DFT results

Compound & Symmetry & Case & Theory & Volume [Å³ per atom] \\
\hline
ordered Sc0.75Al0.25N & No. 166 & (10-10)-plane biaxial strain: +0.75% & PET-MAD-S 1.6+D3(BJ) (machine-learned potential) & 10.5 \\